Calculated properties

ScI₃ [R-3, #148] by HSE06 -> calculated least direct gap 3.29 eV
ScHI₂ [R3m, #160] by HSE06 -> calculated least direct gap 3.23 eV
RbLiS [P4/nmm, #129] by r2SCAN+rVV10 -> calculated least direct gap 3.52 eV
chalcopyrite InAlAs₂ by HSE06 -> calculated least direct gap 1.64 eV
Tl₄(OH)Cl₃ [R3, #146] by vdW-DF-cx -> calculated least direct gap 2.32 eV
2H-BaNiO₃ [P6₃/mmc, #194] by HSE06 -> calculated least direct gap 3.26 eV
Ba₂SmTaO₆ [Pn-3, #201] by HSE06 (remark: 4f levels left out) -> calculated least direct gap 4.96 eV
NaZnNb₃O₉ [P3c1, #158] by HSE06 -> calculated least direct gap 4.36 eV
Ca₂Ge [Pnma, #62] by HSE06 -> calculated least direct gap 0.74 eV
KAg2P [I4/mmm] by HSE06 -> calculated least direct gap 1.25 eV
Hg3V2O8 [P-1] by r2SCAN+rVV10 -> calculated least direct gap 2.38 eV
SnClF [P2₁/m, #11] by HSE06 -> calculated least direct gap 4.30 eV
BaZr₂SnO₆ [R3m, #160] by HSE06 -> calculated least direct gap 4.22 eV
NaReO₂F₄ [P-42₁m, #113] by HSE06 -> calculated least direct gap 5.05 eV
RbK2Bi [Fm-3m] by HSE06 -> calculated least direct gap 0.83 eV
Y(OH)₂Br [P2₁/m, #11] by HSE06 -> calculated least direct gap 5.15 eV